Calculated properties

formula & symmetry & case & theory & remark & result \\
\hline
FeGa7(BAs4O16)(AsO4)5 & P1 & - & r²SCAN+U & - & bulk modulus 40 GPa \\
ZnGaAlTeSe$_{3}$ & P1 & - & derived from HSE06, and from the study of doping limits (r²SCAN+rVV10, against HSE06's band edges) & - & separation of the n-type and p-type Fermi-level pinning energies 0.95 eV \\
Be$_{3}$BN$_{3}$ & R3m & H interstitial (H$_{i}$) & DFT-r2SCAN & in a cell of 28 atoms & binding energy E$_{b}$ of one inserted H atom -2.57 eV; volume change on inserting one H atom 10.7 Å^3 \\
CsGaF$_{3}$ & Fm-3m & - & DFT-HSE06 & - & theoretical E$_{g}$ 5.5 eV \\
Co$_{5}$Ga & C2/m & - & DFT-r2SCAN & - & formation energy per atom 0.0 eV/atom \\
Ni$_{21}$OsO$_{22}$ & P-1 & - & r²SCAN+U & - & largest atom-resolved magnetic moment 1.67 μ_B; saturation magnetization 0.06 T; lowest energy among non-FM spin configurations, referenced to FM -100 meV per magnetic atom \\
CsCdAs & P-6m2 & - & r²SCAN+rVV10 & - & cell volume per atom 34 Å3/atom \\
KGe$_{5}$P$_{7}$ & P2/m & - & an optimally tuned hybrid with spin-orbit coupling & - & theoretical E$_{g}$ 0.8 eV \\
VSbO4 & P21/c & - & r²SCAN+rVV10 & - & G 18 GPa; elastic modulus (E) 44 GPa \\
As$_{7}$Cl$_{3}$ & P-3 & - & r²SCAN+rVV10 & - & cell volume per atom 27 Å3/atom \\
La2CuN3 & Immm & (110) surface & r²SCAN+rVV10 & - & work function φ 3.8 eV \\
Na$_{6}$O(SO$_{4}$)$_{2}$ & Fm-3m & - & DFT-HSE06 & - & theoretical E$_{g}$ 4.7 eV \\